r2SCAN+rVV10 gives F-43m AlAs(110) on R-3m Sb2Te2Se(0001) a work of separation of 0.223 J/m², a shortest distance across of 2.96 Å and an interface dipole of 0.360 eV.
r2SCAN+rVV10 predicts that orthorhombic MoO3(100) on top of rhombohedral YOF(0001) has a work of separation of 0.172 J/m², a shortest distance across of 2.49 Å and an interface dipole of 8.87e-06 eV.
r2SCAN+rVV10 gives P63/m Nb3S4(10-10) on Fm-3m LaH2(111) a work of separation of 1.89 J/m², a shortest distance across of 2.03 Å and a contact potential of 2.42 eV.
r2SCAN+rVV10 gives Fm-3m NdSe(100) on Pnma PtSi(100) a work of separation of 2.14 J/m², a shortest distance across of 2.77 Å and a contact potential of -2.72 eV.
r2SCAN+rVV10 predicts that tetragonal Ta2Ni(101) on top of fcc Cu(100), lattice match 2 has a work of separation of 4.12 J/m², a shortest distance across of 2.43 Å and a contact potential of -0.289 eV.
r2SCAN+rVV10 predicts that P-6m2 MoP(10-11) on I-4 BPO4(100) (remark: this method failed a lab check: work of separation) has a work of separation of 0.449 J/m².
r2SCAN+rVV10 predicts that bcc V(100) on top of L-Mg2NF(001) (remark: this method failed a lab check: work of separation) has a work of separation of 2.43 J/m².
r2SCAN+rVV10 predicts that fcc Pb(111) on top of rhombohedral Y2C(0001) has a work of separation of 2.01 J/m², a shortest distance across of 3.38 Å and a contact potential of -0.281 eV.
r2SCAN+rVV10 gives rock-salt KH(100) on top of cubic BaSnO3(100) a work of separation of 2.21 J/m², a shortest distance across of 1.90 Å and an interface dipole of -2.67 eV.
r2SCAN+rVV10 gives rhombohedral NiS(11-20) on top of orthorhombic P(010) (remark: this method failed a lab check: work of separation) a work of separation of 0.391 J/m².
r2SCAN+rVV10 gives α-Al(100) on top of cubic ScPtSb(100) (remark: this method failed a lab check: work of separation) a work of separation of 2.19 J/m².
r2SCAN+rVV10 gives rutile RuO2(101) on top of hexagonal CaAgAs(10-10) (remark: this method failed a lab check: work of separation) a work of separation of 1.70 J/m².
r2SCAN+rVV10 predicts that bcc Nb(100) on top of cubic ZrN(100) has a work of separation of 4.57 J/m², a shortest distance across of 2.19 Å and a contact potential of 1.63 eV.
r2SCAN+rVV10 predicts that P-3m1 Ta2C(0001) on P6/mmm TaB2(0001) has a work of separation of 6.78 J/m², a shortest distance across of 3.00 Å and a contact potential of 0.150 eV.
r2SCAN+rVV10 predicts that cubic GaSb(110) on top of CsCl-type TlCl(110) has a work of separation of 0.334 J/m², a shortest distance across of 2.34 Å and an interface dipole of 0.258 eV.
r2SCAN+rVV10 predicts that hexagonal Pt2B(0001) on top of orthorhombic Ru4Si3(001) has a work of separation of 4.01 J/m², a shortest distance across of 2.42 Å and a contact potential of 0.761 eV.
r2SCAN+rVV10 predicts that antifluorite Ir2P(100) on top of cubic TaN(100) has a work of separation of 4.55 J/m², a shortest distance across of 2.38 Å and a contact potential of 2.01 eV.
r2SCAN+rVV10 predicts that face-centered cubic Ag(111) on top of rhombohedral LaAlO3(0001), lattice match 3 (remark: this method failed a lab check: work of separation) has a work of separation of 0.561 J/m².
r2SCAN+rVV10 gives orthorhombic Fe3Al2Si4(001) on top of α-W(110) a work of separation of 4.67 J/m², a shortest distance across of 2.42 Å and a contact potential of -0.340 eV.
r2SCAN+rVV10 predicts that Immm LiC(011) on I4/mmm Rb2HgO2(001) has a work of separation of 0.408 J/m², a shortest distance across of 1.82 Å and an interface dipole of 2.21 eV.
r2SCAN+rVV10 predicts that orthorhombic BeSiN2(120) on top of TiO2(100) [P42/mnm], lattice match 2 has a work of separation of 2.28 J/m², a shortest distance across of 1.64 Å and an interface dipole of 0.265 eV.
r2SCAN+rVV10 predicts that tetragonal BaWO4(001) on top of tetragonal Cu2WS4(001) has a work of separation of 0.377 J/m², a shortest distance across of 3.05 Å and an interface dipole of 0.280 eV.
r2SCAN+rVV10 gives cubic Pd3Sn(111) on top of tetragonal InBi(102) a work of separation of 1.63 J/m², a shortest distance across of 2.69 Å and a contact potential of 0.569 eV.
r2SCAN+rVV10 predicts that fcc Rh(100) on top of perovskite CaSnO3(100) (remark: this method failed a lab check: work of separation) has a work of separation of 2.41 J/m².
r2SCAN+rVV10 gives cubic VN(100) on top of C15 NdMg2(100) a work of separation of 1.54 J/m², a shortest distance across of 2.23 Å and a contact potential of 0.660 eV.
r2SCAN+rVV10 predicts that C2/c Bi2Se3O10(100) on Fm-3m MgS(100) has a work of separation of 0.422 J/m², a shortest distance across of 2.03 Å and an interface dipole of 0.655 eV.
r2SCAN+rVV10 predicts that orthorhombic AuSn4(110) on top of chalcopyrite AgInTe2(001), lattice match 2 (remark: this method failed a lab check: work of separation) has a work of separation of 0.876 J/m².
r2SCAN+rVV10 predicts that trigonal CaMg2Sb2(0001) on top of tetragonal SnO2(100) has a work of separation of 1.14 J/m², a shortest distance across of 1.95 Å and an interface dipole of -1.96 eV.
r2SCAN+rVV10 gives cubic LaPb3(100) on top of α-W(100) a work of separation of 3.10 J/m², a shortest distance across of 2.86 Å and a contact potential of -0.215 eV.
r2SCAN+rVV10 gives Pm-3m NdZn(111) on Fm-3m Rh(111) a work of separation of 3.78 J/m², a shortest distance across of 2.50 Å and a contact potential of -1.67 eV.
r2SCAN+rVV10 gives Sc2Si2O7(111) (thortveitite type) covered by Bi(0001) (remark: this method failed a lab check: a work of adhesion's change between two substrates) a work of separation of 0.310 J/m², a work of adhesion (at most twice the metal's surface energy) of 0.310 J/m² and a contact angle of 90.3 degrees.
r2SCAN+rVV10 predicts that cubic ScAs(100) on top of cubic Ir(100) has a work of separation of 3.86 J/m², a shortest distance across of 2.59 Å and a contact potential of -1.40 eV.